Within r²SCAN, Y2AsTe2S (space group P-3m1) is found to have a density of 5.840 g/cm³, a mean distance to the nearest neighbour of 2.887 Å, a lattice constant a of 3.963 Å, a lattice constant c of 11.29 Å and a mean distance from the As site to its 6 nearest neighbours of 3.038 Å.